DFT results

chalcopyrite CuGaS2 [I-42d], Pt_Ga, 1 of 8 replaced | r2SCAN+rVV10 (remark: doubtful: it includes the strain energy of another functional's geometry) | substitution energy E_sub 2.71 eV
BaMg2AgGa [I4mm], Rb_Ba, 1 of 5 replaced | PBEsol | substitution energy E_sub 1.46 eV
Co2ZrSi2 [I4/mmm], Ge_Si, 1 of 10 replaced | PET-MAD-S 1.6 (machine-learned potential) | substitution energy E_sub 0.82 eV
Hf5TaC4N2 [P-3m1], Zr substituting for Hf (site 3 of 3), 1 in 15 | r2SCAN | substitution energy E_sub 0.04 eV